| Crystal | Case | Method | Remark | Log10 of the equilibrium fractional coverage by the intact molecule, ignoring reactions (250 °C) |
|---|---|---|---|---|
| amorphous SiO2 with 4.1 OH per 100 Å² of surface | Mo(CO)6 adsorbed on a full inhibitor layer of methanesulfonic acid (bound by MeSO3H + OH* → CH3SO3* + H2O; 3.4 per nm²), 1.45 nm² periodic slab, gas held at 10 Pa | transition-state theory on optB88-vdW//r²SCAN+rVV10 | not checked against measurements; one patch of a glass that a learned potential made; the slab has a lower form; with estimated vibrations | -5.8 |